r2SCAN+rVV10 run on tetragonal CdHg2S4Zn (I-42m, #121) finished: formation energy = -0.5 eV/atom